We ran HSEsol on B1 P1 Si2 in I-42d and found that its mean atomic volume is 14.9 A^3/atom. When Sn3GeO5 in P21 is calculated with DFT-r2SCAN, the mean atomic volume is 16.5 A^3/atom. We ran DFT-HSE06 on monoclinic Li2ZrO3 in C2/c and found that its mean atomic volume is 10.1 A^3/atom. When Y2MnAl3 in R-3m is calculated with DFT-r2SCAN, the mean atomic volume is 20.1 A^3/atom. We ran DFT-r2SCAN on C5 Ta2 Zr4 in C2/m and found that its mean atomic volume is 13.4 A^3/atom. We ran DFT-r2SCAN on Hg1 Nd1 Pt4 in F-43m and found that its mean atomic volume is 18.6 A^3/atom. When Au2 Mg3 Sc1 in Pmc2_1 is calculated with DFT-r2SCAN, the mean atomic volume is 19.8 A^3/atom. We ran r2SCAN+rVV10 on Ba3SrMg2Si4O14 in Cm and found that its mean atomic volume is 14.7 A^3/atom. We ran DFT-r2SCAN on Gd1 Zn2 in Imma and found that its mean atomic volume is 20.1 A^3/atom. We ran rev-vdW-DF2 on Ge1 In1 Se3 in P-31m and found that its mean atomic volume is 25.9 A^3/atom. We ran DFT-PBEsol on ScRhSb in Pnma and found that its mean atomic volume is 18.7 A^3/atom. When S6 Sc4 Tl1 in Cmcm is calculated with r2SCAN+rVV10, the mean atomic volume is 20.7 A^3/atom.